transition-state theory on HSE06-D3(BJ)//r²SCAN+rVV10 gives RuO4 adsorbed on a full inhibitor layer of octylphosphonic acid (bound by OctPO3H2 + OH* → PC8H18O3* + H2O; 4.1 per nm²), less one molecule per cell, on OH-terminated amorphous SiO2 (4.1 OH nm⁻²) (1.45 nm² supercell) (remark: not checked against measurements; one patch of a glass that a learned potential made; the reference layer relaxed to a lower form; the slab has a lower form; with estimated vibrations) an Arrhenius activation energy of molecular desorption at 250 °C of 0.46 eV, a log10 of the molecular desorption rate constant in s⁻¹ at 150 °C of 9.9, a log10 of the molecular desorption rate constant in s⁻¹ at 250 °C of 10.9 and a log10 of the molecular desorption rate constant in s⁻¹ at 350 °C of 11.6.